Calculated properties

| formula | space group | system | theory | remark | result | lab value |
|---|---|---|---|---|---|---|
| TaCoRh | C2/m | -1% biaxial strain in the (001) plane | BEEF-vdW | - | V/N 14 Å³ per atom | - |
| magnesium oxide | #136 | -0.5% uniaxial strain along [110] | BLYP+D3 | - | E(ε) − E(0) 0.139 meV per atom; uniaxial stress (+ tensile, − compressive) -0.689 GPa | - |
| Sc2Ni2Ge | Immm | - | PET-OMAD-S (machine-learned potential) | - | lowest zone-center optical phonon frequency (negative if imaginary) 100.4 cm^-1 | - |
| YAu4Sn | #191 | - | PET-OMat-S (machine-learned potential) | - | elastic tensor component C44 10.33 GPa; Hill-averaged Poisson ratio 0.426; longitudinal sound velocity vl (polycrystalline) 2.849 km s⁻¹; aggregate shear-wave velocity VS 1.024 km s⁻¹; Debye temperature from elastic wave velocities 125.2 K | - |
| Pt2Cu2Al | #139 | on the lattice of Co2Cu2Al | r2SCAN meta-GGA | doubtful: it relaxed to a cell whose proportions differ from the given one's by over 8%; without LO-TO splitting | top zone-centre optical mode 433 cm^-1 | - |
| CaNi2Ga | #166 | - | DFT (PBEsol) | - | elastic tensor component C13 23.92 GPa; elastic tensor component C33 99.66 GPa; elastic tensor component C44 16.43 GPa; direction-averaged Drude plasma frequency 5.491 eV; intraband plasma energy for polarisation parallel to the basal plane 6.378 eV; Drude plasma energy ħω_p along the c axis 3.017 eV | - |
| TiHfPtSe6 | #149 | - | DFT (PBEsol) | - | calculated E_gap 0.3 eV | - |
| Re2FeAl | #47 | - | SevenNet-0 (machine-learned potential) | - | highest Γ-point phonon frequency of the simulation cell 423.7 cm^-1 | - |
| HfTi2V6Mn3 | Immm | - | WC | - | mean density of states in a window of roughly ±0.4 eV centred on EF 1.046 states/eV per atom | - |
| Co2WAl | #123 | - | r2SCAN meta-GGA | - | elastic tensor component C13 163.7 GPa; elastic tensor component C33 390.0 GPa; elastic tensor component C44 187.3 GPa; Hill-averaged Poisson ratio 0.246; longitudinal sound velocity vl (polycrystalline) 6.334 km s⁻¹; aggregate shear-wave velocity VS 3.676 km s⁻¹ | - |
| ordered Cd0.75Zn0.25Se0.25Te0.75 | #25 | - | RS-DDH | - | calculated E_gap 1.5 eV | - |
| Al8Ge | #139 | - | PBEsol+D3(BJ) | doubtful: it includes the strain energy of another functional's geometry | E_f 0.0 eV per atom | - |
| A15 Mo3Ir | - | at 7.5 GPa | BEEF-vdW | - | V/N 15 Å³ per atom | - |
| Sn3SSe5 | #146 | +1.2% shear strain between [1-100] and [11-20] | r2SCAN+D3(BJ) | - | mean nearest-neighbour distance 2.650 Å; minimum first-shell coordination distance d_min of Se 2.685 Å; maximum distance from Se to its first-shell neighbors 2.723 Å | - |
| TaW2Nb2 | #139 | - | BEEF-vdW | - | mean density of states in a window of roughly ±0.2 eV centred on EF 0.901 states/eV per atom | - |
| Ti3TeSe | Cmcm | - | rVV10 | - | mean density of states in a window of roughly ±0.4 eV centred on EF 0.819 states/eV per atom; G_VRH 25.60 GPa; Young's modulus E in the Hill approximation 65.58 GPa; highest Γ-point phonon frequency of the simulation cell 296.0 cm^-1; E_mix (ref. Ti3Te2 and Ti3Se2, both I4/mmm) 4.727 meV per atom; Hill-averaged Poisson ratio 0.281 | - |
| ReAlGe | #129 | - | r2SCAN meta-GGA | - | V/N 14 Å³ per atom | - |
| ordered Mo0.5W0.5Fe4 | #65 | - | r2SCAN+rVV10 | - | magnetic moment 1.8 Bohr magnetons per atom | - |
| Sr2CaO3 | #164 | +1% biaxial strain in the (0001) plane | HSE06 hybrid DFT | - | calculated E_gap 4.8 eV | - |
| LaSc2F3At6 | #8 | - | rVV10 | - | lowest zone-center optical phonon frequency (negative if imaginary) 44.20 cm^-1 | - |
| C2Cl4S2 | #14 | at 3 GPa | GLLB-SC | - | calculated lowest direct bandgap 4.638 eV | - |
| LaPt2Ag3 | #191 | - | r2SCAN meta-GGA | - | phonon-limited in-plane resistivity ρab at 300 K 24.63 uOhm cm; c-axis electron-phonon resistivity at 300 K 5.422 uOhm cm; electron-phonon coupling constant λ 0.210; electron mean free path (EMFP) at 300 K 17.97 nm | - |
| SrIn5 | #216 | - | rMS-RPBEl | - | calculated E_gap 0.0 eV | - |
| SiGe4C | #8 | - | revTPSS | doubtful: it includes the strain energy of another functional's geometry | E_f 0.3 eV per atom | - |
| HfNb2Au9 | #164 | - | r2SCAN+D3(BJ)-ATM | doubtful: a missing or small moment may come from starting with too little spin, or none | mean density of states in a window of roughly ±0.4 eV centred on EF 1.305 states/eV per atom | - |
| L12 TaIr3 | Pm-3m | at 8 GPa | HISS | - | mean density of states in a window of roughly ±0.2 eV centred on EF 0.185 states/eV per atom; average Fermi velocity 8.991 10⁵ m/s | - |
| rock-salt SnTe | Fm-3m | - | r2SCAN meta-GGA | doubtful: the gap is so narrow that the bands may be crossed or inverted | calculated lowest direct bandgap 0.102 eV | band gap = 0.3 eV (NaCl type) |
| CaYTeSe | #160 | - | DFT (PBEsol) | - | lowest zone-center optical phonon frequency (negative if imaginary) 123.6 cm^-1; phonon-limited in-plane resistivity ρab at 300 K 30.79 uOhm cm; c-axis electron-phonon resistivity at 300 K 47.99 uOhm cm; electron-phonon coupling constant λ 0.384; electron mean free path (EMFP) at 300 K 6.036 nm | - |
| RbLiMgCl4 | #107 | - | HSE06 hybrid DFT | doubtful: it includes the strain energy of another functional's geometry | E_f -1.9 eV per atom | - |
| Ni5Ge | #2 | - | HSE06 hybrid DFT | - | mean density of states in a window of roughly ±0.4 eV centred on EF 0.318 states/eV per atom; spin polarization near EF -19.05 %; max. atomic spin moment ms 0.970 μ_B | - |
| SrSiN2 | #122 | on the lattice of SrGeN2 | PET-OMat-S+D3(BJ) (machine-learned potential) | - | lowest zone-center optical phonon frequency (negative if imaginary) 113.0 cm^-1 | - |
| YCoIn2 | #63 | - | r2SCAN meta-GGA | - | mean density of states in a window of roughly ±0.4 eV centred on EF 0.788 states/eV per atom; highest Γ-point phonon frequency of the simulation cell 202.7 cm^-1 | - |